Computed values

- the reaction Rh(EtCp)(cod)* → Rh(cyclo[CH2CH2CHCHCH2CHCHCH])(EtCp)* + H* on Rh(211) precovered with 7.9 NH per nm², 1.78 nm² cell, cod: 1,5-cyclooctadiene: rev-vdW-DF2 (remark: this method missed its lab check on clean surfaces' barriers) intrinsic activation energy of the surface step, from the adsorbed reactant 1.03 eV
- reaction Al(N(CH3)2)3I* → Al(N(CH3)2)2I* + N(CH3)2* on Al/Cu-terminated η2-CuAl(001) (axes b < c < a): RPBE//rev-vdW-DF2 (remark: DFT didn't follow the whole path) intrinsic activation energy of the surface step, from the adsorbed reactant 0.67 eV
- reaction Cu(P(CH3)3)(Cp)* → Cu(cyclo[CCHCHCHCH])(P(CH3)3)* + H* on Al-terminated θ-CuAl2(001) precovered with 21.9 Cu per nm², simulation cell of 1.83 nm² in the surface plane: RPBE//rev-vdW-DF2 (remark: an adsorbate's ring lies on the surface, and has nearly left its metal; it may split as it lands; the layer has a lower arrangement that the search missed; the surface itself rearranges; the layer is metastable) intrinsic activation energy of the surface step, from the adsorbed reactant 1.55 eV
- dissociation of adsorbed AlH(CH<sub>3</sub>)<sub>2</sub> into adsorbed Al(CH<sub>3</sub>)<sub>2</sub> and H on CH<sub>2</sub>CHCH<sub>2</sub>-precovered Al/Rh-terminated RhAl(110) (3.0 CH<sub>2</sub>CHCH<sub>2</sub>/nm²), simulation cell of 1.01 nm² in the surface plane: rev-vdW-DF2 (remark: this method missed its lab check on clean surfaces' barriers) intrinsic activation energy of the surface step, from the adsorbed reactant 0.15 eV, reverse barrier referenced to the products adsorbed separately 0.30 eV, transition-state energy relative to the gas-phase reactant -2.23 eV
- reaction Ru(MeCp)2* → Ru(cyclo[C(CH2)CHCHCHCH])(MeCp)* + H* on Ru(0001) precovered with 7.5 CO per nm², simulation cell of 1.59 nm² in the surface plane: r²SCAN+rVV10//rev-vdW-DF2 (remark: the same calculation in rev-vdW-DF2 missed its lab check on clean surfaces' barriers) intrinsic activation energy of the surface step, from the adsorbed reactant 0.36 eV, coverage-induced shift of the transition-state energy from its clean-surface value, both relative to the gas phase -0.42 eV
- the reaction C2H4* → 2 CH2* on Co/Si-terminated CoSi2(110): optB88-vdW//rev-vdW-DF2 (remark: the same calculation in rev-vdW-DF2 missed its lab check) intrinsic activation energy of the surface step, from the adsorbed reactant 1.43 eV, transition-state energy relative to the gas-phase reactant -0.05 eV
- cyclo[CCHCHCHCH]* → CHCHCHCHC* on the Al/Ru-terminated (110) surface of RuAl: RPBE//rev-vdW-DF2 intrinsic activation energy of the surface step, from the adsorbed reactant 0.73 eV
- the reaction Ni(CH3CH(CH3)NC(CH3)NC(CH3)CH3)* → Ni* + CH3CH(CH3)NC(CH3)NC(CH3)CH3* on Al-terminated NiAl(100): r²SCAN+rVV10//rev-vdW-DF2 (remark: the same calculation in rev-vdW-DF2 missed its lab check; an earlier saddle may be higher) intrinsic activation energy of the surface step, from the adsorbed reactant 1.27 eV